Calculations on Ru(EtCp)2 adsorbed on bare TiN(100) (molecular adsorption, coverage 0.86 nm⁻²) with r²SCAN+rVV10 yield a deformation energy of the surface of 0.02 eV, an adsorbate preparation energy of 0.05 eV, an adsorbate-surface interaction energy relative to the deformed fragments of -1.13 eV and a nonlocal vdW term of the adsorption energy of -0.76 eV.
Calculations on an interstitial O2 molecule in amorphous Ga-Zn oxide (Ga:Zn = 1:1) (at a site beside a void where it rests at charge 0 as a triplet O2 molecule, with O bonded to no metal, and O bonded to Zn at 2.39 Å) with DFT-HSE06 (remark: a learned potential made the glass; not checked against measurements, and a related check on crystals missed; one site in one model) yield a (0/2-) CTL below the CBM of 1.10 eV, a (0/-) CTL below the CBM of 0.98 eV and a (-/2-) CTL below the CBM of 1.21 eV.
Calculations on a 5-layer stack of WSe2 in AbA BcB CaC AcA BaB stacking (stacking written from the bottom layer up, anion sites capitalized) with HSE06 on r²SCAN+rVV10 geometries (remark: not checked against measurements) yield a V_2 − V_1 (mean electrostatic potential at each layer's atoms, layers numbered from the bottom) of -37.2 mV, a V_3 − V_2 (mean electrostatic potential at each layer's atoms, layers numbered from the bottom) of -45.4 mV, a V_4 − V_3 (mean electrostatic potential at each layer's atoms, layers numbered from the bottom) of -0.2 mV and a V_5 − V_4 (mean electrostatic potential at each layer's atoms, layers numbered from the bottom) of 36.6 mV.
With r²SCAN+rVV10, we obtain for the reaction Si3H8(g) → Si2H5* + SiH3* (dissociative adsorption) at the two atoms of one dimer (bare Ge and bare Ge) on otherwise H-covered Si(001)-2×1 (2.36 nm² cell) (remark: not checked against measurements) a ΔE<sub>ads</sub> before reaction (negative if bound) of -0.57 eV and an overall reaction energy, from the separated reactants to the product of -2.31 eV.
With LAK on r²SCAN geometries, we obtain for a Zn atom (bonded to 4 O; 3.69 Å from the defect) at interstitial H (charge -1; as a hydroxyl; nearest metals In at 2.3 Å, Zn at 2.4 Å, Zn at 2.6 Å, In at 2.7 Å and Zn at 2.7 Å) in amorphous In-Zn-O with In:Zn = 1:3 (remark: such values missed their lab check; a learned potential made the glass; it may ionize in a larger cell; metals trap two of the electrons, and in HSE06 such forms are almost never as stable as charge +1) an electric quadrupole interaction constant C_Q(⁶⁷Zn) of 18.4 MHz.
Calculations on a native nitrogen interstitial in zinc blende BN (charge +1, spin 1, about D2d symmetry, nucleus: B with 4 N at 1.49 to 1.57 Å, 1.49 Å from the atom with the most spin, mean of 4 alike) with r²SCAN on HSE06 geometries yield a ¹¹B quadrupolar coupling constant C<sub>Q</sub> of 1.10 MHz and a ∫(ρ↑ − ρ↓) dV over the atom's Voronoi cell of 0.030 electrons.
With DD-PBE0, we obtain for oxygen interstitial (O_i) in low-density amorphous InGaZnO<sub>4</sub>, density 5.24 g/cc (site-averaged value) (remark: a learned potential made the glass; not checked against measurements, and a related check on crystals missed) a (0/2-) CTL below the CBM of 1.58 eV and a (0/2-) CTL above the VBM of 2.19 eV.
Calculations on a Zn atom (bonded to 5 O; to 4 O without the defect; 3.98 Å from the defect) at an O vacancy holding one H (charge +1; as H on metal; the missing O was bonded to 2 Ga and 1 Zn; nearest metals Ga at 1.7 Å, Zn at 1.8 Å, Ga at 3.0 Å, Zn at 3.5 Å and Zn at 3.5 Å) in amorphous Ga-Zn oxide (Ga:Zn = 1:5) with LAK on r²SCAN geometries (remark: such values missed their lab check; a learned potential made the glass; includes a lasting rearrangement of the glass) yield an electric quadrupole interaction constant C_Q(⁶⁷Zn) of -11.9 MHz.
With DD-PBE0, we obtain for F-doped amorphous In-Zn-O (one F_O, In:Zn = 1:1) (O site initially coordinated by four In (2.08, 2.09, 2.26, 2.33 Å), Fermi level at the CBM, chemical potentials from ½F<sub>2</sub> and ½O<sub>2</sub>) (remark: a learned potential made the glass; not checked against measurements; one site in one model) a ΔE<sub>f</sub> (charge +1) of -1.34 eV.
With DFT-r2SCAN, we obtain for amorphous Ti42C17N41 (without spin, neighbours within 0.45 Å of the summed covalent radii) (remark: a learned potential made the glass) an average first-shell C-C distance of 1.42 Å, a mean C–N bond distance of 1.35 Å, a mean C–Ti bond distance of 2.27 Å, a mean N–Ti bond distance of 2.09 Å and an average first-shell Ti-Ti distance of 3.11 Å.
Calculations on CH3CH(C)NCHC adsorbed on Ni(111) with RPBE//rev-vdW-DF2 (remark: the same calculation in rev-vdW-DF2 missed its lab check) yield a ΔE<sub>form</sub> with CH<sub>4</sub>, NH<sub>3</sub> and H<sub>2</sub> gases as the energy reference of 7.64 eV.
Calculations on the reaction Ir(hfac)(CO)2* + O* → Ir(CF3C(O)CC(CF3)O)(CO)2* + OH* on Ir(111) (hfac: hexafluoroacetylacetonate) with optB88-vdW//rev-vdW-DF2 (remark: the same calculation in rev-vdW-DF2 missed its lab check) yield an E<sub>TS</sub> − E<sub>IS</sub>, with the reactants adsorbed separately as the initial state of 1.59 eV.